{"formula": "HfWO4", "case": "(010) film, about 10 Å thick ({110} on the underlying tetragonal axes), with Se for the outermost O", "xc": "PBE", "work function Φ [eV]": 4.1}
{"formula": "W3MoSi8(010) surface", "sg": "#65", "case": "11.7 Å film", "xc": "MACE-MPA-0 (machine-learned potential)", "surface energy [J m-2]": 2.2}